Calculated properties

r2SCAN gives electron self-trapping in strontium calcium oxide Sr2CaO3 [P-3m1] (remark: no self-trapped carrier was found) a polaron binding energy of 0.00 eV.
r2SCAN with HSE06 band edges gives Li on Zn's site in MgZn2Se3 [Cc] (site 4a at 0.0 0.25 0.5, in the growth that favours it most) (remark: further charges may be stable) a defect formation energy ΔH_D,q (q = 0, E_F = E_V) of 1.04 eV and a defect formation energy ΔH_D,q (q = -1, E_F = E_V) of 1.47 eV.